First-principles data

Crystal & Symmetry & System & Theory & Result \\
\hline
Li2MgBr4 & Cmmm, no. 65 & +0.75% shear strain between [100] and [001] & DFT-HSE06 & calculated lowest direct band-gap energy E_dir 5.827 eV; strain energy per atom 0.037 meV/atom; tangential stress 0.066 GPa \\
Be2Zn3S4Se & I-4m2, no. 119 & - & DFT-r2SCAN & electron effective mass 0.47 m_0 \\
magnesium boron nitride (Mg3BN3) & P6_3/mmc, no. 194 & -3% biaxial strain in the (0001) plane & DFT-HSE06 & (0001) out-of-plane strain 1.446 % \\
HfVWSi6 & Fmm2, no. 42 & - & DFT (LDA) & mean density of states in a window of roughly ±0.2 eV centred on EF 0.251 states/eV per atom \\